Calculated properties

Calculations on zinc-blende CdTe [F-43m, cubic] (+2.4% [001] uniaxial strain) with DFT (PBEsol) yield a strain energy per atom of 1.492 meV per atom and a σ (uniaxial, tension positive) of 0.632 GPa.
Calculations on monoclinic CoNi4Si10 [C2/m, monoclinic] (+1.5% [010] uniaxial strain) with MACE-MPA-0 (machine-learned potential) yield a strain energy per atom of 1.485 meV per atom and a σ (uniaxial, tension positive) of 2.375 GPa.
Calculations on tetragonal TaW6 [I4/mmm, tetragonal] (+1.5% (001) biaxial strain, out-of-plane dimension fixed) with EAM (force field) yield a strain energy per atom of 14.54 meV per atom and a half-trace of the in-plane stress tensor (compression negative) of 9.297 GPa.
With DFT (PBEsol), we obtain for rhombohedral SnGeTe2 [R-3m, rhombohedral] ((11-20) plane strained biaxially by +2%) a strain energy per atom of 7.473 meV per atom and a half-trace of the in-plane stress tensor (compression negative) of 2.028 GPa.
With DFT (r2SCAN), we obtain for B2 LiAu (+3% (111) biaxial strain, out-of-plane dimension fixed) (remark: doubtful) a strain energy per atom of 7.502 meV per atom.
Calculations on a freestanding sheet of WMoTe4 (+1.6% in-plane biaxial strain) with DFT (PBE) yield a strain energy per atom of 5.372 meV per atom and a mean normal membrane stress (tension positive) of 1.549 N/m.
With CHGNet 0.3.0 (machine-learned potential), we obtain for rhombohedral GaFeO3 [R32, rhombohedral] (+2.4% (11-20) biaxial strain, out-of-plane dimension fixed) (remark: not the ground state) a strain energy per atom of 11.27 meV per atom and a half-trace of the in-plane stress tensor (compression negative) of 7.261 GPa.
Calculations on ZrO2 [P42/nmc] (+1.5% biaxial strain in the (110) plane) with PET-OMAD-S (machine-learned potential) yield a strain energy per atom of 5.931 meV per atom and a half-trace of the in-plane stress tensor (compression negative) of 5.470 GPa.